Q: What does GGA-PBEsol give for a sheet of Ag2TcBr6?
A: The density of states N(E) averaged over approximately EF ± 0.4 eV is 0.830 states/eV per atom.

Q: What does HSE give for trigonal CoAg (space group P-3m1, trigonal)?
A: The density of states N(E) averaged over approximately EF ± 0.4 eV is 0.284 states/eV per atom, the near-EF spin polarization is -25.37 % and the largest local magnetic moment (spin contribution) is 2.234 μB.

Task: estimate the HSE result for the (11-20) surface of CoNiCu3 (space group R3m) (7.4 Å film).
Answer: magnetic moment 0.57 μ_B/atom

Q: What does GGA-PBEsol give for monoclinic V2Ti2O7 (space group C2/m, monoclinic)?
A: The theoretical electronic band gap is 0.00 eV.